DFT results

We ran r²SCAN+rVV10 on a neutral vacancy on the Au sublattice in Au1 Ga3 Ni4 (#123) (32 atoms per supercell, pure elements as reference) (remark: doubtful: it includes the strain energy of another functional's geometry) and found that its energy of formation is 1.42 eV. We ran r²SCAN on neptunium monosulfide (#225) and found that its magnetic moment per atom is 2.09 μB per atom. We ran HSE06 on Zn on the Al site in Ag1 Al1 Mg2 Te4 (#121) (1/5 substitution) and found that its calculated maximum bandgap in the neighbourhood of the Fermi energy is 2.531 eV and its calculated ε(lowest unoccupied) − ε(highest occupied) is 0.000 eV. When Fr1 H1 O1 (#36) is calculated with r²SCAN+D3(BJ)-ATM, the volume per atom is 19.6 Å^3/atom. When the (010) surface of NaAgF2 (R-3m) (9.8 Å film) is calculated with PBEsol, the E_surf is 0.27 J/m². We ran optB88-vdW on a neutral vacancy on the Ba sublattice in Ag1 Ba2 Ga4 Ge3 (#115) (calculated in a cell of 30 atoms) and found that its mean density of states in a window of roughly ±0.4 eV centred on EF is 0.355 states/eV per atom. We ran r²SCAN on Ge2 Hf1 Rh3 (#194) and found that its volume per atom is 15.1 Å^3/atom. When Sb on the Te site in Hf2 Se3 Te1 (#12) (1/4 substitution) is calculated with HSE06+D3(BJ), the mean density of states in a window of roughly ±0.4 eV centred on EF is 0.126 states/eV per atom. We ran HSE06 on a (110) slab of Fe2 Mn1 Ni2 (#123) (film 6.9 angstroms in thickness) and found that its vacuum work function is 4.17 eV. We ran HSE06 on Hf3ZnO (Cmcm) (remark: doubtful: it includes the strain energy of another functional's geometry) and found that its formation energy from the elements is -1.14 eV atom⁻¹. We ran HSE06 on the (010) surface of Sr3RuC4 (C2/m) (5.6 Å film) (remark: doubtful: it includes the strain energy of another functional's geometry) and found that its E_surf is 1.08 J/m². We ran LDA on Bi substituting for Pt (site 4 of 4) in a sheet of Pt4S3Se5 (25% Bi) (remark: doubtful) and found that its net magnetic moment of the simulation cell (spin only) is 0.000 μB and its max. atomic spin moment ms is 0.000 μB. We ran PBEsol on a (10-10) film of ScCoGe (about 11 Å thick (on the ordered crystal's own axes), with Y for the outermost Sc) and found that its calculated energy gap is 0.00 eV. We ran PBEsol on Li on the Ag site in Ag1 Ga2 Pt1 Sr1 (#67) (1/6 substitution) and found that its mean density of states in a window of roughly ±0.4 eV centred on EF is 0.533 states/eV per atom. We ran PBEsol on Zn on the Pd site (site 1 of 2) in D022 TaPd₃ (1/27 substitution) and found that its substitution energy is 0.39 eV. We ran PBEsol on Bi on the Se site in B3 beryllium selenide (1/27 substitution) (remark: doubtful) and found that its substitution energy is 4.05 eV. We ran r²SCAN+rVV10 on P on the C site (next to 3 Ta and 3 W) in C4 Mo2 Ta1 W1 (#156) (1/16 substitution) and found that its substitution energy is 0.57 eV. When Ge3 Ru1 Sr1 (#194) is calculated with MACE-MPA-0 (machine-learned potential), the volume per atom is 20.1 Å^3/atom. We ran PBEsol on a (010) slab of Mg3 Se1 Te2 (#9) (film 6.7 angstroms in thickness) and found that its VBM depth below vacuum is 5.64 eV. When C3 Ge4 Si1 (#121) is calculated with GFN1-xTB (tight binding), the volume per atom is 15.1 Å^3/atom. We ran GAM on Li substituting for Ta in KTaO3 (Pm-3m) (1 in 8) and found that its net magnetic moment of the simulation cell (spin only) is 4 μB and its max. atomic spin moment ms is 0.377 μB. We ran WC on a (001) slab of H4 Pt1 Sr1 (#71) (film 10.5 angstroms in thickness) (remark: doubtful: it includes the strain energy of another functional's geometry) and found that its E_surf is 0.28 J/m². When Sn on the Al site (site 2 of 3) in Ag3 Al4 Au1 Sr2 (#21) (1/12 substitution) is calculated with PBEsol, the mean density of states in a window of roughly ±0.4 eV centred on EF is 0.456 states/eV per atom. When a sheet of chromium(III) oxychloride (#59) (2-layer stack) is calculated with r²SCAN+rVV10, the magnetic moment per atom is 1.00 μB per atom. We ran mBEEF on Au3 La6 Pd9 Sb10 Si2 (#1) (middle pair) (remark: doubtful: it includes the strain energy of another functional's geometry) and found that its pair association energy (negative favors association) is -0.181 eV. We ran OFR2 on TiTaMo2Co12 (P-6m2) and found that its mean density of states in a window of roughly ±0.4 eV centred on EF is 0.948 states/eV per atom. When a (10-10) slab of In1 Rh1 Y1 (#189) (film 12.8 angstroms in thickness) is calculated with PBEsol, the E_surf is 1.41 J/m². We ran HSEsol on Zr on the Ta site in Co2 Cu1 Ta1 (#123) (1/8 substitution) (remark: doubtful: the average over energy may be far from the value at the Fermi level itself, and can even change the other way) and found that its mean density of states in a window of roughly ±0.4 eV centred on EF is 0.134 states/eV per atom. When a (11-20) slab of Cu1 Pt2 Sc4 Zn1 (#166) (film 11.5 angstroms in thickness) is calculated with r²SCAN, the vacuum work function is 3.69 eV. We ran PBEsol on the (100) surface of FeAuZn (P4/nmm) (11.8 Å film) and found that its vacuum work function is 4.36 eV. When the (11-20) surface of In4AlN3P2 (R3m) (5.5 Å film) is calculated with r²SCAN+rVV10, the E_surf is 0.83 J/m². We ran r²SCAN on Ta substituting for V in VNi3Se4 (P-43m) (1 in 4) and found that its a-axis lattice constant is 5.413 angstrom, its avg. dopant–NN distance (4 neighbors) is 2.481 angstrom and its per-atom volume change ΔV/V0 is 0.811 %.